Calculated properties

1. BaMg2O3 in Immm, (100) surface, 3.5 Å film: HISS VBM depth below vacuum 5.5 eV